Calculated properties

crystal	symmetry	system	method	remark	result
monoclinic Al4N3P	#6	+1.5% biaxial strain in the (001) plane	LDA	-	elastic strain energy 4.991 meV atom⁻¹; half-trace of the in-plane stress tensor (compression negative) 4.332 GPa
tetragonal Rb3KPo2	#115	-	GGA-PBEsol	-	longitudinal sound velocity vl (polycrystalline) 2.217 km/s; shear sound speed (polycrystalline) 1.173 km/s; elastic-constant Debye temperature TD 104.7 K
tetragonal Hf2NbSi	#123	-	PET-OMAD-S (machine-learned potential)	-	ΔHf -0.38 eV atom⁻¹
FeCuZn6	P4/mmm	-	r²SCAN	not the ground state	lowest ω_opt(Γ) (< 0 if imaginary) 105.6 cm-1
tetragonal BaHgAsH	#129	-1.5% biaxial strain in the (001) plane	LDA	-	atomic volume 20.9 Å³ per atom
cubic Ni3PdC	#221	-	rSCAN	-	DOS near EF (about ±0.2 eV) 1.176 states/eV per atom
tetragonal Ta4TiW5	#123	-	GGA-PBEsol	-	C33 353.4 GPa; C44 67.90 GPa; Poisson's ratio (Voigt–Reuss–Hill average) 0.366; longitudinal sound velocity vl (polycrystalline) 4.506 km/s; shear sound speed (polycrystalline) 2.070 km/s; elastic-constant Debye temperature TD 273.8 K
Al5NAs2PSb	Cm	-	SevenNet-l3i5 (machine-learned potential)	-	ΔHf -0.44 eV atom⁻¹